| compound | system | method | remark | QCC C_Q for Zn-67 [MHz] |
|---|---|---|---|---|
| amorphous InGaZnO4 of low density (5.53 g/cm³) | Zn atom (bonded to 4 O; 2.38 Å from the defect) at an O vacancy holding two H (charge +2; as one H on metal and a hydroxyl; the missing O was bonded to 1 In and 2 Ga; nearest metals Ga at 1.7 Å, In at 2.2 Å, Ga at 2.5 Å, Zn at 3.0 Å and Ga at 3.5 Å) | HSE06 on r2SCAN geometries | such values missed their lab check; a learned potential made the glass | 30.1 |